Simulation summary

According to PBE+D3, InAl2N3 (Cm) has a calculated energy band gap of 1.72 eV. At the HSE06@PBE level, Cd4Al6O12S (I-43m) shows a calculated lowest direct bandgap of 4.324 eV.